## amorphous In-Ga-Zn-O (In:Ga:Zn = 1:2:1), Zn atom (bonded to 4 O; to 5 O without the defect; 2.51 Å from the defect) at an O vacancy with one H 3.9 Å away (charge -1; as H on metal; the missing O was bonded to 1 In, 2 Ga and 1 Zn; the metals nearest to the vacant site are Ga at 1.8 Å, In at 2.0 Å, In at 2.2 Å, Zn at 2.5 Å and In at 3.2 Å)
LAK on r2SCAN geometries results
remark: such values missed their lab check; a learned potential made the glass; the structure isn't a minimum in HSE06; metals trap two of the electrons, and in HSE06 such forms are almost never as stable as charge +1
⁶⁷Zn C_Q: 21.1 MHz

## amorphous Ga-Zn-O with Ga:Zn = 1:2, Zn atom (bonded to 4 O; to 3 O without the defect; 2.68 Å from the defect) at interstitial H (charge -1; as a hydroxyl; nearest metals Ga at 2.4 Å, Zn at 2.5 Å, Zn at 2.5 Å, Zn at 2.7 Å and Zn at 2.7 Å)
HSE06 on r2SCAN geometries results
remark: such values missed their lab check; a learned potential made the glass; metals trap two of the electrons, and in HSE06 such forms are almost never as stable as charge +1; includes a lasting rearrangement of the glass
⁶⁷Zn C_Q: 25.3 MHz

## amorphous In-Zn oxide (In:Zn = 1:5), Zn atom (bonded to 4 O; 3.48 Å from the defect) at an O vacancy (charge 0; the missing O was bonded to 4 Zn; nearest metals Zn at 1.6 Å, Zn at 1.7 Å, Zn at 1.8 Å, Zn at 2.5 Å and In at 3.0 Å)
DFT (r2SCAN) results
remark: such values missed their lab check; a learned potential made the glass; it may ionize in a larger cell; the sign means little, as η is near 1
⁶⁷Zn C_Q: -17.0 MHz
asymmetry parameter of the nuclear quadrupole interaction: 0.95

## amorphous Ga-Zn-O with Ga:Zn = 1:5, Zn atom (bonded to 4 O at 1.88 to 2.10 Å), defect-free, quenched sample 7
r2SCAN with semicore states results
remark: such values missed their lab check; a learned potential made the glass
⁶⁷Zn C_Q: -25.0 MHz

## amorphous In-Ga-Zn-O (In:Ga:Zn = 2:1:3), Zn atom (bonded to 5 O; to 4 O without the defect; 2.34 Å from the defect) at interstitial H (charge -1; as a hydroxyl; nearest metals Zn at 2.3 Å, Zn at 2.4 Å, Zn at 2.5 Å, Zn at 2.6 Å and In at 2.8 Å)
HSE06 on r2SCAN geometries results
remark: such values missed their lab check; a learned potential made the glass; metals trap two of the electrons, and in HSE06 such forms are almost never as stable as charge +1; includes a lasting rearrangement of the glass
⁶⁷Zn C_Q: 12.6 MHz

## amorphous In-Zn-O with In:Zn = 1:3, Zn atom (bonded to 4 O; 3.72 Å from the defect) at interstitial H (charge -1; as H on metal; nearest metals Zn at 1.6 Å, Zn at 1.9 Å, In at 2.2 Å, Zn at 3.0 Å and Zn at 3.1 Å)
LAK on r2SCAN geometries results
remark: such values missed their lab check; a learned potential made the glass; usually not the lowest form at this charge
⁶⁷Zn C_Q: 24.7 MHz

## amorphous InGaZnO4 (cooled at 3 K/ps), Zn atom (bonded to 4 O; 2.27 Å from the defect) at an O vacancy (charge +2; the missing O was bonded to 2 In, 1 Ga and 1 Zn; nearest metals Zn at 2.3 Å, Ga at 2.3 Å, In at 2.4 Å, In at 2.4 Å and Zn at 3.7 Å)
DFT (r2SCAN) results
remark: such values missed their lab check; a learned potential made the glass
⁶⁷Zn C_Q: -28.5 MHz
asymmetry parameter of the nuclear quadrupole interaction: 0.62

## amorphous In-Zn-O with In:Zn = 2:1, Zn atom (bonded to 4 O; 3.88 Å from the defect) at interstitial H (charge +1; as a hydroxyl; nearest metals In at 2.6 Å, In at 2.7 Å, In at 3.0 Å, In at 3.1 Å and In at 3.1 Å)
HSE06 on r2SCAN geometries results
remark: such values missed their lab check; a learned potential made the glass; includes a lasting rearrangement of the glass
⁶⁷Zn C_Q: -20.1 MHz

## amorphous Ga-Zn oxide (Ga:Zn = 2:1), Zn atom (bonded to 4 O; 2.39 Å from the defect) at an O vacancy holding one H (charge +1; as H on metal; the missing O was bonded to 2 Ga and 2 Zn; nearest metals Zn at 1.9 Å, Ga at 1.9 Å, Zn at 2.4 Å, Ga at 2.4 Å and Zn at 3.4 Å)
HSE06 on r2SCAN geometries results
remark: such values missed their lab check; a learned potential made the glass
⁶⁷Zn C_Q: -24.0 MHz

## amorphous In-Ga-Zn-O (In:Ga:Zn = 1:4:1), Zn atom (bonded to 5 O; 2.64 Å from the defect) at interstitial H (charge +1; as a hydroxyl; nearest metals Ga at 2.3 Å, Ga at 2.4 Å, Zn at 2.5 Å, Zn at 2.6 Å and Ga at 3.1 Å)
DFT (r2SCAN) results
remark: such values missed their lab check; a learned potential made the glass
⁶⁷Zn C_Q: 9.9 MHz
asymmetry parameter of the nuclear quadrupole interaction: 0.09

## amorphous Ga-Zn oxide (Ga:Zn = 1:1), Zn atom (bonded to 4 O at 1.87 to 2.03 Å), defect-free, quenched sample 6
LAK on r2SCAN geometries results
remark: such values missed their lab check; a learned potential made the glass
⁶⁷Zn C_Q: -22.9 MHz

## amorphous In-Ga-Zn-O (In:Ga:Zn = 1:3:6), Zn atom (with a share of the trapped electrons; neighbours O at 1.96, 2.00 and 2.17 Å; nearest metal Zn at 2.57 Å; 1.63 Å from the defect) at an O vacancy (charge 0; the missing O was bonded to 4 Zn; nearest metals Zn at 1.6 Å, Zn at 1.8 Å, Zn at 1.9 Å, Zn at 2.6 Å and Ga at 3.5 Å)
DFT (r2SCAN) results
remark: such values missed their lab check; a learned potential made the glass
⁶⁷Zn C_Q: 20.0 MHz
asymmetry parameter of the nuclear quadrupole interaction: 0.79